Calculated properties

Compound	Symmetry	Theory	Remark	Energy relative to the R-3 phase [meV/atom]
paraelectric LiNbO3	R-3c	WC	doubtful: it includes the strain energy of another functional's geometry	10.76